Calculated properties

Calculations on chalcopyrite BeSiAs2 in I-42d with DFT (PBE) yield a calculated E$_g$ of 1.1 eV.
With HSEsol, we obtain for CuGaI$_4$ in I-4 (+0.75% biaxial strain parallel to (001)) a calculated E$_g$ of 2.8 eV.
With TPSS, we obtain for CoAg2Cu in R3m a calculated E$_g$ of 0.0 eV.
Calculations on O$_6$Pb$_2$RuTi in I4/m with DFT (PBEsol) yield a calculated E$_g$ of 0.0 eV.
Calculations on Cd$_2$S$_3$Zn in P3m1 with GW (G0W0 from LDA) yield a calculated E$_g$ of 2.3 eV.
With PBE+D3(BJ), we obtain for MoNbReS$_8$W in Pmm2 (+1% biaxial strain parallel to (010)) a calculated E$_g$ of 0.0 eV.
With DFT (PBEsol), we obtain for ordered ZnS$_{0.25}$Se$_{0.375}$Te$_{0.375}$ in Pm (-4.5% biaxial strain parallel to (001)) (remark: doubtful: the gap is so narrow that the bands may be crossed or inverted) a calculated E$_g$ of 0.0 eV.
With r2SCANh, we obtain for FeGa$_3$ in P4$_2$/mnm a calculated E$_g$ of 1.1 eV.
Calculations on ordered GaP$_{0.5}$As$_{0.5}$ in P-4m2 (ε$_{biax}$ = +1% in the (100) plane, all other strains zero) with HSE06@PBE yield a calculated E$_g$ of 1.7 eV. In the lab, unstrained GaP0.5As0.5 (alloy, F-43m) shows a band gap of 2.05 eV.
With HSE06 hybrid DFT, we obtain for GaIn$_2$N$_4$Y in Pm a calculated E$_g$ of 1.7 eV.
With HSEsol, we obtain for In2ScBN4 in Cm (on the lattice of Ga2ScBN4) a calculated E$_g$ of 2.0 eV.
With rSCAN, we obtain for a 2D slab of Br$_2$Pd a calculated E$_g$ of 0.0 eV.